α-cristobalite SiO2(101) with 4.9 single silanols per nm², etch step (*O)2GeF2 + HF(g) + H2O(g) → (*O)GeF3 + *OH + H2O(g) (HF breaking the Ge-O back bond, with H2O as the proton's relay; once the site has reacted with 1 HF; Ge in place of the reacting Si atom), 1.63 nm² cell by transition-state theory on rev-vdW-DF2//r2SCAN+rVV10 (remark: r2SCAN+rVV10 missed its lab check on barriers; the products lie above the transition state; the saddle may be that of another motion) -> log10 of the rate constant of crossing the barrier in s⁻¹ (from the adsorbed state, 25 °C) -3.3, log10 of the rate constant of crossing the barrier in s⁻¹ (from the adsorbed state, 250 °C) 3.6, log10 of the rate constant of crossing the barrier in s⁻¹ (from the adsorbed state, 600 °C) 7.4
amorphous mixed oxide of indium, gallium and zinc in the atomic proportions 1:4:1, O atom (bonded to 2 Ga and 1 Zn; 2.61 Å from the defect) at interstitial H (charge -1; as H on metal; nearest metals Ga at 1.6 Å, Zn at 1.8 Å, Ga at 2.8 Å, Ga at 2.9 Å and In at 3.1 Å) by LAK on r2SCAN geometries (remark: such values missed their lab check; a learned potential made the glass; usually not the lowest form at this charge; includes a lasting rearrangement of the glass) -> quadrupole coupling C_Q of ¹⁷O 4.30 MHz
anatase titanium dioxide, Fe atom occupying a Ti lattice site, total spin moment of 5 μB in the -1 charge state and 4 μB in the -2 charge state by HSE06 hybrid DFT (remark: from an extrapolated curve; such barriers missed their lab check, and real ones can be far lower) -> Marcus capture barrier (electron capture at charge -1) 0.14 eV
the reaction Ru(C6H6)(chd)* → Ru(cyclo[CH2CHCHCHCHCH])(C6H6)* + H* on Al-terminated RuAl(100) precovered with 16.1 H per nm², 1.61 nm² cell, chd: 1,3-cyclohexadiene by harmonic transition-state theory on r2SCAN+rVV10//rev-vdW-DF2 (remark: the same calculation in rev-vdW-DF2 missed its lab check on clean surfaces' barriers; DFT didn't follow the whole path; may be too fast, as any rise to the separated fragments isn't counted) -> log10 of the forward rate constant in s⁻¹ (200 °C) -7.9, log10 of the forward rate constant in s⁻¹ (300 °C) -4.2, log10 of the forward rate constant in s⁻¹ (400 °C) -1.7
amorphous gallium zinc oxide with an atomic Ga:Zn ratio of 2:1, Zn atom (bonded to 4 O; 3.59 Å from the defect) at interstitial H (charge +1; as a hydroxyl; nearest metals Ga at 2.3 Å, Zn at 2.6 Å, Zn at 2.6 Å, Ga at 3.0 Å and Zn at 3.3 Å) by LAK on r2SCAN geometries (remark: such values missed their lab check; a learned potential made the glass) -> quadrupole coupling C_Q of ⁶⁷Zn -29.8 MHz
baddeleyite-type hafnium oxide, Y atom occupying a Hf lattice site complexed with a H interstitial, charge +1, spin 1/2, about C1 symmetry, nucleus: Hf with 7 O at 2.06 to 2.19 Å, 2.17 Å from the atom with the most spin by r2SCAN on HSE06 geometries -> net spin on the atom (in its Voronoi cell) -0.015 electrons
the reaction Ru(dmpd)2* → Ru(CH3C(CH2)CHC(CH2)CH2)(dmpd)* + H* on Ru(10-15) precovered with 5.9 NH per nm², 1.69 nm² cell, dmpd: 2,4-dimethylpentadienyl by rev-vdW-DF2 (remark: this method missed its lab check on clean surfaces' barriers; the layer rearranges into a higher form than its reference, and a lower one may exist; the search may have missed a lower arrangement of the layer) -> activation barrier from the adsorbed reactant 0.51 eV, energy of the transition state relative to the gas-phase reactant -1.24 eV, energy of the transition state less that on the clean surface, both relative to the gas 2.78 eV
the gas-phase reaction Al(CH3)3 + HOSiH2OSiH2OH → Al(OSiH2OSiH2OH)(CH3)2 + CH4, path: direct proton transfer from the second OH; second reactant: a molecular model of a pair of neighbouring silanols; surface modeled: silica by transition-state theory with Eckart tunneling on PBE0-D3(BJ)//ωB97X-D3(BJ) (remark: not checked against measurements; overstated, as the saddle lies below the reactants) -> log10 of the rate constant in cm³ molecule⁻¹ s⁻¹ (100 °C, high-pressure limit) -10.7, log10 of the rate constant in cm³ molecule⁻¹ s⁻¹ (200 °C, high-pressure limit) -11.7, log10 of the rate constant in cm³ molecule⁻¹ s⁻¹ (300 °C, high-pressure limit) -12.3, log10 of the rate constant in cm³ molecule⁻¹ s⁻¹ (400 °C, high-pressure limit) -12.8
interstitial W in amorphous Ta₃N₅, q = +4, midgap Fermi level, mean over the most stable site in each supercell by r2SCAN meta-GGA (remark: not checked against measurements; a learned potential made the glass; charge or spin leaves the guest in some cells; the glass settled further in some cells; an electronic state is unsure) -> solution energy (against bulk W) -3.60 eV, solution energy (against a free W atom) -11.52 eV
zinc-blende GaAs in F-43m, Bi on Ga's site, net spin 0 μB at charge +2 and 1 μB at charge +1 by HISS (remark: such values missed their lab check) -> vertical emission energy if radiative (electron capture at charge +2) 1.07 eV, vertical photoionization energy (electron release from charge +1) 1.36 eV, vertical emission energy if radiative (hole capture at charge +1) 0.36 eV, vertical photoionization energy (hole release from charge +2) 0.65 eV
orthorhombic disilicon dinitride oxide in No. 36, Cr atom occupying a Si lattice site, charge -2, spin 2, about C1 symmetry, nucleus: Si with 1 O at 1.65 Å and 3 N at 1.65 to 1.76 Å, 3.03 Å from the atom with the most spin by HSE06 hybrid DFT (remark: the isotropic part lacks core polarization) -> principal ²⁹Si hyperfine value (smallest in size) -4.77 MHz, principal ²⁹Si hyperfine value (middle in size) -5.02 MHz, principal ²⁹Si hyperfine value (largest in size) -6.33 MHz
H-covered Si(110) surface, apart from the reacting sites, reaction NH3(g) → NH2* + H* (dissociative adsorption) at two top atoms that face each other across a trough (bare Si and bare Si), 1.25 nm² slab cell by transition-state theory on ωB97M-V//r2SCAN+rVV10 (remark: r2SCAN+rVV10 missed its lab check on barriers) -> log10 of the rate constant of crossing the barrier in s⁻¹ (from the adsorbed state, 400 °C) 11.2, log10 of the rate constant of crossing the barrier in s⁻¹ (from the adsorbed state, 600 °C) 11.7, log10 of the rate constant of crossing the barrier in s⁻¹ (from the adsorbed state, 800 °C) 11.9, log10 of the rate constant of crossing the barrier in s⁻¹ (from the adsorbed state, 1000 °C) 12.1
antiferroelectric lead zirconate, H interstitial by r2SCAN meta-GGA -> Bader charge of the H atom (defect charge +1) 0.55 e, Bader charge of the H atom (defect charge -1) -0.54 e
Ga₂O₃ in the amorphous state, O atom (neighbours Ga at 1.86 Å (which has 4 O), Ga at 1.89 Å (5 O), Ga at 1.92 Å (4 O)), undefected host, quenched structure no. 7, broadening width 1 eV, energies corrected to reproduce the experimental peak in ZnO by r2SCAN with a full core hole (remark: not checked against measurements; a learned potential made the glass) -> peak cross-section of the O K-edge absorption (1st of 2 peaks) 1.21 Mb, peak cross-section of the O K-edge absorption (2nd of 2 peaks) 0.62 Mb
elementary step SiH₃CH₃* → CH₃* + SiH₃* on the Si-terminated C54-TiSi₂(111) slab bearing 17.6 Ti per nm², simulation cell of 1.36 nm² in the surface plane by harmonic transition-state theory on optB88-vdW//rev-vdW-DF2 (remark: the same calculation in rev-vdW-DF2 missed its lab check on clean surfaces' barriers; the barrier may be far too high, as the path may not begin at the reactant's lowest pose; the program warned about an electronic state; the path may rise further; only an estimate, as no saddle converged; further bonds break past the saddle) -> log10 of the reaction probability per collision from the gas (300 °C) 0.0
amorphous In-Ga-Zn oxide (In:Ga:Zn = 3:1:1), O atom (bonded to 2 In, 1 Ga and 1 Zn; 3.55 Å from the defect) at interstitial H (charge -1; as a hydroxyl; nearest metals In at 2.6 Å, Zn at 2.8 Å, In at 2.8 Å, In at 2.9 Å and In at 3.0 Å) by HSE06 on r2SCAN geometries (remark: such values missed their lab check; a learned potential made the glass; it may ionize in a larger cell; metals trap two of the electrons, and in HSE06 such forms are almost never as stable as charge +1; includes a lasting rearrangement of the glass) -> quadrupole coupling C_Q of ¹⁷O -2.33 MHz
amorphous Si₃N₄ terminated with 4.3 F atoms and 4.3 NH groups per nm², etch step (*N)SiF3 + CH3F(g) → *N(CH3) + SiF4(g) (CH3F breaking the last Si-N back bond; once the site has reacted with 2 HF), reaction site: Si, initial bonds to F: 1.57, 1.58 and 1.58 Å, to N: 1.67 Å, bond broken: 1.67 Å, cell area: 1.16 nm² by transition-state theory on rev-vdW-DF2//r2SCAN+rVV10 (remark: r2SCAN+rVV10 missed its lab check on barriers; its edge-sharing tetrahedra may be unusually reactive; one patch of a glass that a learned potential made; one site of one small amorphous model; the surface is metastable, as it has a lower form) -> log10 of the rate of crossing the barrier in s⁻¹ (from the gas at 1 Torr, per free site, 25 °C) -35.4, log10 of the rate of crossing the barrier in s⁻¹ (from the gas at 1 Torr, per free site, 250 °C) -19.7, log10 of the rate of crossing the barrier in s⁻¹ (from the gas at 1 Torr, per free site, 600 °C) -11.1, log10 of the rate constant of crossing the barrier in s⁻¹ (from the adsorbed state, 25 °C) -31.9, log10 of the rate constant of crossing the barrier in s⁻¹ (from the adsorbed state, 250 °C) -13.7, log10 of the rate constant of crossing the barrier in s⁻¹ (from the adsorbed state, 600 °C) -3.9
W/W via interface, bcc (001) on both sides, with 3.3 O atoms/nm² at the interface, lower layer first, close-packed rows parallel by r2SCAN meta-GGA (remark: this method missed its lab check; an idealized interface; it has moments that may be an artifact) -> work of separation (at the weakest cut) 6.53 J/m²
(100)-oriented Si₀.₅Ge₀.₅ with a 2×1 surface whose dimer atoms each carry one H, etch step (*GeH)(*Si)2SiH + Cl2(g) → (*Si)2SiHCl + *GeHCl (Cl2 breaking the Si-Ge dimer bond), attack on the 2.46 Å bond of Si, initial distances to H, Si, Si and Ge of 1.49, 2.35, 2.36 and 2.46 Å respectively, 1.22 nm² slab cell by RPBE//r2SCAN+rVV10 (remark: r2SCAN+rVV10 missed its lab check on barriers; a lower path may exist; for an etchant aimed at that atom, though a free one may go elsewhere; one random arrangement of the alloy) -> activation barrier (from the adsorbed state) 0.39 eV, transition-state energy (relative to the separated reactants) 0.48 eV, overall barrier (largest rise from any state to a later one) 0.48 eV
unmodified Cu₂O (111) surface, ordered monolayer of the carboxylic acid C12H25NO2 (R-COOH → RCOO* + H*, R = 11-aminoundecyl, H* on a surface anion), Γ = 4.84 molecules nm⁻², 3/cell by BEEF-vdW on rev-vdW-DF2 geometries (remark: this kind of calculation missed its lab check; such changes were mostly too negative; a non-stoichiometric surface may be more stable; not every molecule is bonded to the surface; protons moved, so the layer isn't quite the equation's product; includes a rearrangement of the surface) -> change in work function on coating (the step in the vacuum level, with no band bending) -2.22 eV
Sc/Mo co-substituted Pca2₁ Hf₀.₅Zr₀.₅O₂ (Sc on 12.5% of cation sites, Mo on 6.25% of cation sites), zero pressure, one Hf₁₃Zr₁₃Sc₄Mo₂O₆₄ SQS by HSE06 hybrid DFT -> mean static permittivity (at fixed strain) 25.1, static permittivity along the long axis a (at fixed strain) 19.7, static permittivity along b (at fixed strain) 27.3, static permittivity along the polar axis c (at fixed strain) 28.3
O interstitial near the Si(001) interface with Si₂N₂O, interface 2, 0.6 Å on the Si side, 2 Si coordination for charge 0, 2 Si coordination for charge -2, E_F = E_V of Si, μ referenced to O₂ molecules by HISS (remark: one site in one model; its rebonding leaves an atom further out short of a bond; the defect moves or rebonds away from this site; not checked against measurements) -> formation energy (charge -2) 0.59 eV
scission by aqueous HF₂⁻ of the Hf–N bond in a Hf(OH)₃-NHHf(OH)₃ cluster modeling the oxidized surface of hafnium nitride, explicit solvation by 3 further H2O, 1 mol dm⁻³ etchant, mechanism in which the metal first coordinates the new ligand by PBE0-D3(BJ)/SMD//B3LYP-D4 (remark: this method missed its lab check; includes the metal's uptake of water; the metal may hold too few waters; forms with a further bridge, which can be much lower, were left out) -> Gibbs energy of the first intermediate relative to the separated reactants (with the bond whole and a new group other than water on the metal, 25 °C) -169.9 kJ/mol, Gibbs energy of the second transition state relative to the separated reactants (Hf-F forms, 25 °C) -137.3 kJ/mol, Gibbs energy of the second intermediate relative to the separated reactants (with the bond whole and a new group other than water on the metal, 25 °C) -210.0 kJ/mol, Gibbs energy of the product complex relative to the separated reactants (25 °C) -263.2 kJ/mol
bare Al(111), Si atom (bonded to 2 H and 2 I, and to Al of the surface) of intact adsorbed SiH2I2, coverage 0.91 per nm² by r2SCAN+rVV10 -> bond length Si-H 1.48 Å, bond length Si-I 2.86 Å, bond length Si-Al (to the surface) 2.52 Å, height above the adsorbate-free surface's top heavy atom 2.8 Å